Simulation summary

Crystal & Space group & Case & Method & Defect formation enthalpy ΔH_f [eV] \\
\hline
InGa4NAs4 & Cm & neutral Ga(As) (site 2 of 4), relative to the pure elements, supercell of 30 atoms & PET-OMat-S (machine-learned potential) & 1.32 \\
Pd3Ni3Ag2Sn4 & P2/m & neutral Pd vacancy (11-fold site), 24-atom cell, from the pure elements & SevenNet-0 (machine-learned potential) & 0.59 \\